Formula	Space group	Case	Theory	Remark	Result	measured
Th2PbSb	R-3m	-	r2SCAN+rVV10	-	magnetic moment 0.00 μ_B/atom	-
ThTaN3	Pnma	-	r2SCAN+rVV10	-	largest principal effective mass of holes 0.73 mₑ; energy separation to the next band at the valence band maximum 0.02 eV; smallest vertical gap to the next band up among states near the conduction band edge 0.14 eV; minimum splitting between the top two valence bands near the VBM 0.00 eV; absolute CBM offset between spin channels 0.00 eV; abs(E_v↑ − E_v↓) 0.00 eV	-
trigonal Ti2C	R-3m	-	r2SCAN+rVV10, from the Fermi surface	-	mean intraband plasma frequency 3.75 eV	-
Na7CdBC57	P1	wavelength: 633, thickness: 10	PBEsol	-	lowest plasma energy E_p over electric-field directions 0.72 eV; intermediate-to-maximum principal plasma frequency ratio 0.90; photon-energy span of the optically clear window above the lowest-lying plasmon mode 0.43 eV; 633 nm reflectivity 43 %; localised surface plasmon Q factor (−ε_1/ε_2) for 633 nm light 0.00; color coordinate L* 39	-
Li2Pd3Cu2	P-3m1	-	r2SCAN	-	D_calc 8.20 g/cm³; decomposition energy (negative if stable) 52 meV per atom; E_coh per atom 3.56 eV atom⁻¹; density of states at the Fermi level 0.36 per eV per atom	-
Ba4H4ICl3	P4mm	-	r2SCAN	-	high-frequency dielectric constant 3.58	-
Y4C4I3	C2/m	-	r2SCAN+rVV10	-	E_form -0.95 eV atom⁻¹	-
Pd2PbBi2	I4/mmm	-	r2SCAN	-	spin polarization P of the electric current (P < 0 for minority spin) 0.0 %; smallest unscreened plasma frequency for any polarisation direction 5.18 eV; highest Drude plasma frequency along any direction 6.15 eV; ρλ 12.8 10⁻¹⁶ Ω m²; resistivity × electron MFP, best axis 11.9 10⁻¹⁶ Ω m²; highest ρλ among the transport axes 15.3 10⁻¹⁶ Ω m²	-
La6Si4I5	Amm2	-	r2SCAN+rVV10	-	E_form -1.25 eV atom⁻¹	-
SrLu2O(BO3)2	Pnma	-	r2SCAN	without LO-TO splitting	maximum zone-center phonon frequency (no LO-TO splitting) 1444 cm⁻¹	-
TiIn	P4/mmm	-	isotropic Eliashberg theory in PBEsol	-	isotropic Eliashberg T_c 0.0 K	-
Li2PdPt	Pnma	-	r2SCAN+rVV10	-	E_form -0.48 eV atom⁻¹	-
LaGeAsO6	P312	-	PBEsol	-	D_calc 5.75 g/cm³	-
K2HfAs2O6	R-3m	-	G0W0 with the Bethe-Salpeter equation (from r2SCAN)	estimated for the indirect exciton, with the direct one at 5.44 eV	theoretical optical energy gap from BSE on top of G0W0 5.02 eV	-
Hg8Sb3O4F15	P-1	gap: G0W0, wavelength: 589, thickness: 500	G₀W₀@r2SCAN	-	theoretical G0W0 band gap used for the scissor correction of the spectrum 4.09 eV	-
AuSn2	I4/mcm	-	r2SCAN	-	D_calc 10.07 g/cm³; E_coh per atom 3.27 eV atom⁻¹; density of states at the Fermi level 0.35 per eV per atom	AuSn2 (ε, orthorhombic, Pbca): density = 10.07 g/cm³
Hg3S2F2	I213	-	r2SCAN+rVV10	-	E_form -0.92 eV atom⁻¹	-
TlBi3O4I2	Amm2	gap: HSE06, wavelength: 1550, thickness: 500	HSE06 (with PBE's spin-orbit coupling added)	-	theoretical difference between the minimum direct and fundamental band gaps including spin–orbit coupling 0.40 eV	-
Li3HSe	P63/mmc	-	r2SCAN+rVV10	-	volume per atom 12.2 A^3/atom	-
TaOCl2	C2/m	-	HSE06+D3	-	static k value 23.8	-
YRh3C	Pm-3m	-	phonons alone in PBEsol, at 300 K	-	300 K mean free path of conduction electrons 50.7 nm	-
LiBaBi	P63/mmc	-	r2SCAN+rVV10	-	electron effective mass m* 0.38 mₑ	-
LiBaSb	P-6m2	-	r2SCAN+rVV10	-	D_calc 4.65 g/cm³; decomposition energy (negative if stable) 19 meV per atom; E_coh per atom 3.34 eV atom⁻¹	-
Cs2H6TeO6Cl2	P21/c	-	r2SCAN	-	D_calc 3.55 g/cm³; decomposition energy (negative if stable) -7 meV per atom; E_coh per atom 3.52 eV atom⁻¹	-
Mg2CdAs2	P3m1	-	a calculation of effective masses (r2SCAN on HSE06's structure, without spin-orbit coupling)	-	m_h* along the lightest direction 0.16 mₑ; largest principal effective mass of holes 1.22 mₑ; energy separation to the next band at the valence band maximum 0.19 eV; smallest vertical gap to the next band up among states near the conduction band edge 0.88 eV; minimum splitting between the top two valence bands near the VBM 0.09 eV; absolute CBM offset between spin channels 0.00 eV	-
TaOIBr	C2/m	temperature: 300	Boltzmann equation in PET-MAD, on a structure that the potential relaxed and DFT didn't	-	orientationally averaged κ_ph at T = 300 K from the BTE with MLIP force constants 10.72 W/mK; MLIP-BTE average κ_lat at 300 K with no isotope scattering 10.75 W/mK; mean relative phonon linewidth at 300 K (BTE, machine-learning potential) 1.7 %; ratio of coherences' conductivity κ_C to total lattice thermal conductivity at 300 K (Boltzmann equation, machine-learned force field) 1 %; τ_4ph⁻¹/τ_tot⁻¹ for heat-carrying phonons at T = 300 K (machine-learned potential, Boltzmann equation) 11 %; phonon mean free path at 50% cumulative lattice thermal conductivity at 300 K (BTE, machine-learning potential) 37.2 nm	-
LaPdP	P63/mmc	-	r2SCAN	-	smallest unscreened plasma frequency for any polarisation direction 0.83 eV; highest Drude plasma frequency along any direction 1.84 eV; √⟨v_F²⟩ 3.82 10⁵ m/s; ρλ 84.2 10⁻¹⁶ Ω m²; resistivity × electron MFP, best axis 64.9 10⁻¹⁶ Ω m²; highest ρλ among the transport axes 207.0 10⁻¹⁶ Ω m²	-
Na3HS	Pm-3m	-	rev-vdW-DF2	-	E_form -0.73 eV atom⁻¹	-
C15 ZrV2	Fd-3m	-	r2SCAN	-	chroma 2; color coordinate L* 83; red–green coordinate a* 1; CIE b* 1; lowest plasma energy E_p over electric-field directions 3.34 eV; flat-surface solar absorptance 37 %	-
LaReN3	Pm-3m	-	r2SCAN+rVV10	-	volume per atom 12.2 A^3/atom	-
Li6Zr4S11	P-1	-	r2SCAN	-	magnetic moment 0.00 μ_B/atom	-
LiRh2Sn	Fm-3m	-	r2SCAN	-	r2SCAN resistivity of a square wire of width 8 nm at 300 K 19.5 uOhm cm	-